First-principles data

r²SCAN gives hexagonal Zr₅Sn₃Si (space group P6₃/mcm) a negative of the reaction energy for H₂ uptake of 0.68 eV per molecule and a first-step H₂ uptake by mass of 0.60 %.

r²SCAN gives Zr5ZnSb3 (space group P63/mcm) a negative of the reaction energy for H₂ uptake of 0.95 eV per molecule and a first-step H₂ uptake by mass of 0.74 %.

r²SCAN gives Zn2Si2BN5 (space group P21) (species: H2 H2O) a negative of the reaction energy for H₂ uptake of 0.09 eV per molecule, a first-step H₂ uptake by mass of 1.51 %, a negative of the reaction energy for H₂O uptake of 1.37 eV per molecule and a first-step H₂O uptake by mass of 26.9 %.

r²SCAN gives monoclinic Pb₂HgWO₆ (space group C2) (species: H2) a negative of the reaction energy for H₂ uptake of 2.32 eV per molecule and a first-step H₂ uptake by mass of 0.23 %.